Computed values

We ran HSE06-D3(BJ)//r²SCAN+rVV10 with a ωB97M-V cluster correction on the etch step (*Si)2(*SiCl)GeCl + Cl(g) → (*Si)(*SiCl)GeCl2 + *Si• (Cl• breaking the Ge-Si back bond, from the Ge side; Ge in place of the reacting Si atom) on Si(100)-(2×1), with one Cl on each dimer atom (1.18 nm² cell) (remark: not checked against measurements; without the halogen atom's spin-orbit coupling) and found that its adsorption energy before reaction (negative if bound) is -0.13 eV and its reaction energy (from the separated reactants to the product) is -0.99 eV.
We ran HSE06-D3(BJ)//r²SCAN+rVV10 on the etch step (*N)SiF3 + CHF3(g) → *N(CHF2) + SiF4(g) (CHF3 breaking the last Si-N back bond; once the site has reacted with 2 HF) on amorphous Si3N4 with 4.3 F and 4.3 NH per nm² (at the Si that starts bonded to F at 1.57, F at 1.58, F at 1.58 and N at 1.67 Å, whose 1.67 Å bond breaks, 1.16 nm² cell) (remark: not checked against measurements; one patch of a glass that a learned potential made; one site of one small amorphous model; the surface is metastable, as it has a lower form) and found that its adsorption energy before reaction (negative if bound) is -0.34 eV.
When the reaction O-H* + ZnEt2 → O-ZnEt* + C2H6 (first ligand exchange) on amorphous Al2O3 with 7.2 OH per nm² (1.11 nm² cell) is calculated with ωB97M-V//r²SCAN+rVV10 (remark: not checked against measurements; one patch of a glass that a learned potential made), the adsorption energy before reaction (negative if bound) is -1.13 eV, the reaction energy (from the separated reactants to the separated products) is -2.00 eV, the reaction energy (from the separated reactants to the separated products, at the best site found) is -2.12 eV, the reaction energy (from the separated reactants to the adsorbed products, before desorption) is -2.38 eV and the desorption energy of the gaseous product is 0.38 eV.
We ran HSE06-D3(BJ)//r²SCAN+rVV10 on the reaction O-H* + Si2Cl6 → O-Si(SiCl3)Cl2* + HCl (first ligand exchange; SiCl3 = trichlorosilyl) on α-quartz SiO₂(0001) with 9.7 geminal silanols per nm² (cell cross-section 1.44 nm² parallel to the surface) (remark: not checked against measurements) and found that its adsorption energy before reaction (negative if bound) is -0.58 eV, its reaction energy (from the separated reactants to the separated products) is -0.27 eV, its reaction energy (from the separated reactants to the separated products, at the best site found) is -0.41 eV, its reaction energy (from the separated reactants to the adsorbed products, before desorption) is -0.61 eV and its desorption energy of the gaseous product is 0.33 eV.